Relaxed structures from a DFT study of Pt on W's site at the 1/2⟨111⟩ edge dislocation in W (Im-3m)

They can include metastable forms and reference structures, such as a clean host or a free molecule. Learned potentials proposed many of the starting structures, and made any amorphous part.

The defect in the dipole's cell (PtW608), relaxed in PBEsol with the first 430 atoms held:
609
Lattice="39.8148 0 0 0.4843 31.2347 -2.5757 0 0 7.7272" pbc="T T T"
W 19.298 15.622 -1.289
W 0.711 15.689 -1.291
W 3.355 15.82 -1.294
W 16.659 15.759 -1.286
W 6.01 15.929 -1.294
W 14.012 15.882 -1.284
W 8.679 15.984 -1.291
W 11.351 15.967 -1.287
W 0.592 20.234 -1.29
W 19.429 20.182 -1.291
W 3.272 20.339 -1.292
W 16.762 20.297 -1.286
W 5.967 20.417 -1.292
W 11.377 20.444 -1.288
W 14.076 20.389 -1.286
W 8.672 20.455 -1.29
W 3.152 24.807 -1.289
W 16.925 24.777 -1.291
W 5.909 24.88 -1.291
W 8.663 24.918 -1.29
W 11.415 24.911 -1.289
W 14.168 24.861 -1.289
W 40.011 29.091 -1.287
W 3.028 29.21 -1.289
W 17.08 29.177 -1.29
W 5.849 29.31 -1.29
W 14.257 29.289 -1.29
W 8.653 29.368 -1.291
W 11.45 29.361 -1.29
W 5.374 9.097 -0.057
W 7.901 9.272 -0.063
W 0.574 0.068 -0.001
W 17.627 0.074 -0.002
W 3.426 0.197 -0.001
W 14.772 0.211 -0.003
W 6.273 0.311 -0.003
W 11.928 0.324 0
W 9.102 0.365 -0.002
W 26.237 4.12 -0.001
W 29.012 4.095 0
W 31.789 4.123 0.001
W 23.455 4.192 0
W 34.573 4.195 0
W 20.657 4.295 0.002
W 37.372 4.295 -0.003
W 0.37 4.408 -0.006
W 17.84 4.415 0.005
W 3.21 4.536 -0.01
W 14.991 4.553 0.006
W 6.105 4.687 -0.01
W 12.079 4.715 -0.001
W 9.093 4.819 0
W 23.569 8.638 -0.002
W 26.292 8.576 -0.002
W 29.019 8.553 -0.001
W 31.748 8.574 0.001
W 34.474 8.634 0.002
W 20.855 8.729 0.001
W 37.193 8.722 -0.002
W 18.154 8.838 0.008
W 39.901 8.827 -0.008
W 2.76 8.949 -0.023
W 15.489 8.968 0.026
W 10.375 9.293 0.041
W 29.024 13.022 -0.001
W 31.713 13.048 0.002
W 23.664 13.137 -0.005
W 26.338 13.055 -0.004
W 34.39 13.124 0.003
W 37.052 13.234 0.002
W 21.007 13.252 -0.003
W 18.364 13.384 -0.001
W 39.701 13.363 0
W 2.523 13.502 -0.004
W 15.731 13.528 0.002
W 5.157 13.643 -0.005
W 7.801 13.742 -0.004
W 13.098 13.666 0.002
W 10.452 13.753 0
W 18.472 17.949 0.001
W 39.592 17.923 -0.003
W 2.43 18.047 -0.005
W 5.097 18.148 -0.005
W 15.82 18.071 0.002
W 7.779 18.21 -0.003
W 10.468 18.217 0
W 13.151 18.166 0.002
W 18.644 22.481 -0.005
W 2.308 22.552 -0.002
W 5.031 22.632 -0.004
W 15.933 22.578 -0.001
W 7.758 22.681 -0.003
W 10.486 22.687 -0.001
W 13.212 22.651 0
W 18.875 26.91 -0.005
W 2.158 26.983 0
W 16.072 27.02 -0.002
W 4.952 27.076 -0.002
W 7.733 27.134 -0.003
W 10.508 27.145 -0.002
W 13.285 27.104 -0.001
W 38.972 31.217 -0.001
W 12.895 9.13 0.063
W 7.845 6.914 1.249
W 22.458 2.027 1.288
W 36.509 2.071 1.286
W 19.623 2.152 1.289
W 39.346 2.193 1.285
W 2.385 2.325 1.284
W 16.77 2.29 1.288
W 13.895 2.44 1.286
W 5.261 2.468 1.286
W 8.141 2.579 1.282
W 11.014 2.568 1.288
W 28.098 6.325 1.287
W 30.85 6.332 1.288
W 22.591 6.436 1.289
W 25.346 6.362 1.287
W 33.605 6.383 1.288
W 19.829 6.534 1.292
W 36.365 6.465 1.286
W 17.058 6.646 1.3
W 39.13 6.564 1.281
W 2.091 6.674 1.271
W 4.908 6.789 1.259
W 14.248 6.765 1.31
W 11.331 6.902 1.325
W 25.418 10.831 1.284
W 28.12 10.79 1.286
W 30.826 10.796 1.288
W 33.528 10.847 1.29
W 22.728 10.913 1.284
W 36.219 10.936 1.29
W 20.054 11.022 1.287
W 38.894 11.047 1.287
W 17.401 11.149 1.293
W 1.731 11.175 1.279
W 4.355 11.326 1.27
W 14.775 11.3 1.302
W 6.958 11.479 1.267
W 9.565 11.543 1.288
W 12.173 11.461 1.306
W 22.818 15.442 1.283
W 36.124 15.464 1.291
W 20.178 15.576 1.285
W 38.766 15.598 1.287
W 1.592 15.734 1.284
W 17.539 15.714 1.289
W 14.896 15.844 1.292
W 4.239 15.86 1.281
W 12.24 15.945 1.29
W 6.899 15.955 1.283
W 9.57 15.986 1.287
W 1.483 20.271 1.284
W 17.653 20.261 1.288
W 4.169 20.369 1.283
W 6.868 20.435 1.285
W 12.278 20.431 1.289
W 14.973 20.361 1.29
W 9.574 20.457 1.287
W 1.309 24.746 1.289
W 17.845 24.745 1.283
W 4.072 24.835 1.286
W 15.086 24.836 1.286
W 6.828 24.898 1.285
W 9.58 24.921 1.286
W 12.332 24.899 1.287
W 1.141 29.131 1.288
W 18.025 29.135 1.285
W 3.97 29.246 1.286
W 6.786 29.336 1.285
W 12.383 29.343 1.285
W 15.196 29.255 1.286
W 9.586 29.374 1.285
W 3.644 8.994 2.544
W 6.228 9.16 2.504
W 8.746 9.3 2.54
W 18.579 0.028 2.575
W 1.525 0.112 2.575
W 4.377 0.238 2.574
W 15.724 0.166 2.573
W 7.218 0.338 2.571
W 12.874 0.291 2.574
W 10.042 0.362 2.574
W 27.163 4.106 2.575
W 29.937 4.099 2.576
W 32.716 4.143 2.576
W 24.384 4.164 2.575
W 35.505 4.226 2.575
W 21.591 4.258 2.577
W 38.308 4.331 2.572
W 1.313 4.449 2.568
W 18.781 4.373 2.579
W 15.946 4.505 2.583
W 4.167 4.583 2.566
W 7.089 4.737 2.574
W 13.058 4.661 2.581
W 10.076 4.81 2.566
W 24.476 8.614 2.573
W 27.2 8.563 2.574
W 29.928 8.555 2.576
W 32.656 8.59 2.577
W 21.758 8.696 2.575
W 35.381 8.661 2.577
W 19.052 8.8 2.581
W 38.098 8.755 2.572
W 0.982 8.865 2.564
W 16.375 8.921 2.593
W 13.754 9.07 2.625
W 11.222 9.255 2.642
W 27.232 13.038 2.573
W 29.921 13.024 2.576
W 24.554 13.105 2.571
W 32.607 13.068 2.578
W 21.891 13.211 2.572
W 35.28 13.158 2.579
W 19.244 13.339 2.574
W 37.936 13.276 2.577
W 0.766 13.408 2.574
W 16.608 13.479 2.577
W 3.401 13.55 2.571
W 13.976 13.623 2.578
W 6.037 13.683 2.571
W 11.336 13.732 2.577
W 8.685 13.758 2.573
W 19.353 17.905 2.576
W 0.66 17.966 2.572
W 16.705 18.033 2.577
W 3.317 18.084 2.57
W 14.043 18.138 2.578
W 5.99 18.174 2.571
W 8.675 18.219 2.573
W 11.364 18.205 2.576
W 16.838 22.548 2.574
W 3.215 22.581 2.572
W 14.12 22.63 2.576
W 5.939 22.653 2.572
W 8.667 22.688 2.573
W 11.395 22.68 2.575
W 3.09 27.016 2.574
W 17.005 26.986 2.572
W 5.88 27.1 2.573
W 8.658 27.144 2.573
W 11.433 27.137 2.574
W 14.212 27.08 2.574
W 20.015 31.216 2.575
W 3.022 6.712 3.841
W 5.87 6.835 3.829
W 5.223 11.382 3.842
W 7.826 11.514 3.846
W 20.57 2.109 3.864
W 37.454 2.111 3.861
W 0.48 2.236 3.86
W 17.724 2.243 3.864
W 3.342 2.372 3.86
W 14.856 2.39 3.862
W 6.223 2.512 3.862
W 11.973 2.532 3.86
W 9.099 2.584 3.859
W 26.263 6.345 3.862
W 29.015 6.322 3.863
W 31.768 6.345 3.864
W 23.51 6.408 3.863
W 34.524 6.407 3.863
W 20.75 6.499 3.866
W 37.286 6.497 3.86
W 0.238 6.599 3.854
W 17.984 6.607 3.872
W 15.193 6.724 3.884
W 8.96 6.919 3.85
W 12.319 6.864 3.899
W 26.318 10.813 3.861
W 29.022 10.786 3.862
W 31.728 10.808 3.864
W 23.624 10.882 3.859
W 34.427 10.874 3.866
W 20.943 10.983 3.861
W 37.113 10.971 3.865
W 18.283 11.105 3.866
W 39.78 11.088 3.86
W 2.609 11.222 3.852
W 15.648 11.246 3.874
W 13.041 11.413 3.883
W 10.437 11.53 3.874
W 21.058 15.53 3.86
W 37.005 15.508 3.865
W 39.646 15.643 3.862
W 18.419 15.668 3.863
W 2.473 15.778 3.858
W 15.778 15.802 3.867
W 5.124 15.897 3.857
W 13.127 15.916 3.867
W 7.788 15.974 3.86
W 10.46 15.981 3.864
W 18.542 20.222 3.863
W 2.377 20.306 3.859
W 15.868 20.331 3.865
W 5.068 20.395 3.859
W 7.77 20.447 3.861
W 13.178 20.412 3.865
W 10.476 20.453 3.863
W 2.231 24.778 3.863
W 16.005 24.808 3.861
W 4.99 24.859 3.861
W 7.746 24.911 3.861
W 10.498 24.919 3.862
W 13.25 24.882 3.862
W 18.971 29.092 3.86
W 2.086 29.171 3.863
W 16.137 29.217 3.861
W 4.91 29.28 3.861
W 13.319 29.319 3.861
W 7.72 29.356 3.861
W 10.518 29.371 3.861
W 16.676 0.12 5.149
W 5.325 0.277 5.149
W 13.822 0.253 5.149
W 8.161 0.356 5.148
W 36.438 4.259 5.149
W 39.246 4.369 5.146
W 2.259 4.491 5.142
W 5.133 4.634 5.141
W 11.078 4.768 5.137
W 25.384 8.593 5.149
W 39.001 8.79 5.146
W 1.873 8.905 5.135
W 4.513 9.043 5.108
W 7.064 9.223 5.073
W 28.128 13.027 5.149
W 25.445 13.078 5.147
W 22.777 13.173 5.147
W 20.125 13.295 5.148
W 1.645 13.455 5.149
W 4.278 13.598 5.146
W 6.918 13.717 5.147
W 38.711 17.879 5.149
W 1.544 18.008 5.147
W 4.206 18.118 5.146
W 6.884 18.195 5.147
W 17.742 22.515 5.148
W 4.122 22.608 5.147
W 6.848 22.669 5.148
W 17.939 26.949 5.147
W 6.806 27.119 5.148
W 9.583 27.148 5.149
W 15.141 27.052 5.149
W 39.438 0.025 5.15
W 2.475 0.155 5.151
W 10.984 0.347 5.151
W 25.311 4.14 5.151
W 28.088 4.098 5.151
W 30.863 4.108 5.152
W 22.524 4.224 5.152
W 33.644 4.167 5.151
W 19.72 4.334 5.154
W 16.896 4.459 5.158
W 14.028 4.606 5.156
W 8.095 4.783 5.159
W 28.11 8.556 5.15
W 30.838 8.562 5.152
W 33.565 8.611 5.153
W 22.663 8.666 5.15
W 36.287 8.69 5.151
W 19.952 8.763 5.154
W 17.263 8.878 5.163
W 14.616 9.017 5.187
W 12.057 9.2 5.225
W 9.556 9.3 5.156
W 30.817 13.033 5.152
W 33.499 13.094 5.154
W 36.167 13.195 5.154
W 38.819 13.319 5.152
W 17.486 13.431 5.151
W 14.854 13.577 5.154
W 12.218 13.703 5.154
W 9.568 13.762 5.15
W 20.233 17.86 5.15
W 17.589 17.992 5.153
W 14.932 18.106 5.154
W 9.572 18.221 5.15
W 12.259 18.189 5.153
W 1.403 22.52 5.151
W 15.027 22.606 5.151
W 9.577 22.69 5.15
W 12.304 22.668 5.151
W 1.223 26.947 5.152
W 4.022 27.047 5.15
W 12.358 27.123 5.15
W 20.968 31.17 5.151
W 35.567 2.032 6.438
W 21.515 2.067 6.44
W 18.675 2.197 6.44
W 38.399 2.151 6.436
W 1.431 2.28 6.436
W 15.814 2.339 6.439
W 4.301 2.42 6.437
W 12.933 2.49 6.436
W 7.182 2.55 6.436
W 10.057 2.582 6.439
W 27.181 6.332 6.438
W 29.933 6.325 6.439
W 24.428 6.383 6.439
W 32.686 6.362 6.44
W 35.444 6.435 6.438
W 21.671 6.467 6.441
W 38.208 6.53 6.435
W 1.163 6.636 6.426
W 18.907 6.569 6.446
W 3.961 6.749 6.413
W 6.849 6.882 6.393
W 27.219 10.799 6.437
W 29.924 10.788 6.439
W 32.629 10.825 6.441
W 21.835 10.947 6.436
W 24.52 10.855 6.435
W 35.324 10.903 6.442
W 38.005 11.008 6.439
W 0.849 11.131 6.433
W 19.167 11.063 6.44
W 16.523 11.196 6.447
W 3.483 11.273 6.424
W 6.089 11.435 6.417
W 8.694 11.537 6.429
W 21.938 15.485 6.435
W 37.886 15.553 6.44
W 16.128 6.685 6.456
W 13.293 6.811 6.466
W 10.273 6.922 6.451
W 13.906 11.357 6.457
W 11.304 11.501 6.455
W 29.905 19.717 -1.269
W 27.302 19.753 -1.3
W 32.512 19.804 -1.262
W 24.693 19.89 -1.308
W 22.074 20.048 -1.297
W 35.118 19.965 -1.272
W 37.75 20.109 -1.283
W 28.166 24.28 -1.326
W 25.274 24.434 -1.322
W 34.629 24.491 -1.26
W 22.46 24.559 -1.307
W 37.435 24.605 -1.275
W 0.388 24.713 -1.285
W 19.687 24.674 -1.297
W 28.528 28.655 -1.302
W 31.412 28.692 -1.298
W 25.659 28.754 -1.29
W 34.29 28.816 -1.289
W 22.777 28.907 -1.291
W 19.919 29.048 -1.292
W 37.161 28.961 -1.287
W 31.746 24.364 -1.234
W 26.541 22.046 -0.069
W 30.511 26.503 -0.051
W 26.382 17.546 -0.002
W 29.03 17.491 0.004
W 31.678 17.527 0.007
W 34.319 17.641 0.005
W 23.744 17.668 -0.004
W 21.112 17.813 -0.002
W 36.953 17.785 0.002
W 29.031 22.004 0.006
W 23.977 22.224 -0.034
W 34.093 22.19 0.05
W 36.728 22.335 0.016
W 21.332 22.366 -0.013
W 39.412 22.451 0.004
W 27.507 26.474 0.009
W 24.559 26.643 -0.01
W 33.457 26.604 0.012
W 36.333 26.748 0.007
W 21.694 26.785 -0.009
W 39.165 26.873 0.003
W 27.609 30.896 -0.005
W 30.431 30.883 -0.001
W 24.772 30.992 -0.003
W 33.268 30.962 -0.002
W 21.918 31.125 0
W 36.118 31.085 -0.002
W 31.545 22.016 0.083
W 26.24 24.372 1.248
Pt 29.664 24.351 1.213
W 25.277 1.925 1.286
W 28.079 1.869 1.286
W 30.875 1.886 1.286
W 33.683 1.96 1.288
W 25.47 15.329 1.283
W 28.136 15.266 1.286
W 30.807 15.272 1.292
W 33.472 15.345 1.294
W 28.169 19.738 1.275
W 30.771 19.749 1.313
W 25.559 19.83 1.268
W 33.38 19.85 1.311
W 22.95 19.997 1.276
W 35.993 20.014 1.3
W 20.314 20.138 1.284
W 38.633 20.152 1.29
W 32.73 24.382 1.331
W 23.397 24.519 1.264
W 35.577 24.529 1.31
W 20.608 24.636 1.277
W 38.359 24.642 1.296
W 29.492 28.645 1.28
W 26.617 28.713 1.28
W 32.371 28.728 1.287
W 23.733 28.86 1.284
W 35.251 28.867 1.288
W 20.868 29.002 1.285
W 38.114 29.005 1.288
W 27.386 21.988 2.516
W 24.849 22.172 2.531
W 27.263 17.516 2.574
W 29.913 17.492 2.578
W 24.623 17.623 2.572
W 32.559 17.56 2.581
W 35.197 17.688 2.581
W 21.99 17.765 2.573
W 37.832 17.832 2.576
W 29.894 22.007 2.6
W 34.969 22.24 2.61
W 22.222 22.323 2.558
W 19.544 22.443 2.569
W 37.621 22.376 2.588
W 0.5 22.487 2.578
W 28.488 26.427 2.585
W 31.477 26.487 2.56
W 25.522 26.591 2.56
W 34.419 26.65 2.579
W 22.644 26.741 2.565
W 37.283 26.792 2.582
W 19.811 26.871 2.57
W 40.101 26.911 2.578
W 28.553 30.875 2.57
W 31.376 30.901 2.575
W 25.72 30.953 2.573
W 34.217 31.001 2.575
W 22.87 31.079 2.575
W 37.069 31.128 2.574
W 32.399 22.058 2.663
W 26.43 19.79 3.844
W 23.824 19.948 3.849
W 27.212 24.341 3.813
W 24.335 24.48 3.839
W 21.532 24.598 3.847
W 26.213 1.9 3.862
W 29.009 1.869 3.863
W 31.808 1.904 3.863
W 23.399 1.99 3.863
W 34.624 1.995 3.863
W 26.359 15.303 3.859
W 29.026 15.26 3.864
W 31.697 15.289 3.868
W 23.702 15.401 3.858
W 34.357 15.382 3.869
W 29.037 19.707 3.862
W 31.637 19.765 3.886
W 34.249 19.907 3.886
W 21.196 20.094 3.857
W 36.87 20.064 3.872
W 39.519 20.194 3.863
W 30.802 24.287 3.919
W 33.694 24.445 3.897
W 36.506 24.567 3.882
W 18.766 24.71 3.857
W 39.282 24.678 3.869
W 27.576 28.669 3.855
W 30.451 28.653 3.86
W 24.694 28.807 3.859
W 33.326 28.765 3.857
W 36.205 28.913 3.863
W 21.822 28.957 3.86
W 39.063 29.049 3.865
W 25.502 17.583 5.149
W 22.867 17.717 5.147
W 28.228 21.951 5.101
W 25.706 22.119 5.098
W 23.105 22.276 5.126
W 20.441 22.404 5.141
W 29.484 26.391 5.139
W 26.495 26.53 5.144
W 32.484 26.542 5.148
W 23.594 26.695 5.14
W 20.752 26.83 5.143
W 26.665 30.919 5.145
W 29.492 30.869 5.147
W 32.322 30.928 5.15
W 35.167 31.042 5.148
W 38.02 31.172 5.15
W 28.146 17.497 5.15
W 30.796 17.503 5.159
W 33.439 17.599 5.156
W 36.075 17.736 5.156
W 30.709 21.96 5.224
W 33.232 22.138 5.217
W 35.842 22.29 5.178
W 38.513 22.414 5.159
W 35.383 26.703 5.16
W 38.224 26.834 5.156
W 23.821 31.035 5.151
W 27.146 1.882 6.438
W 29.941 1.872 6.438
W 32.745 1.931 6.438
W 24.339 1.955 6.437
W 27.247 15.28 6.437
W 29.917 15.262 6.441
W 32.584 15.315 6.445
W 24.586 15.364 6.433
W 35.24 15.421 6.444
